Q: What does vdW-DF-cx give for Bi4GeS7 (P-3m1)?
A: The net magnetization is 0.00 μB/atom.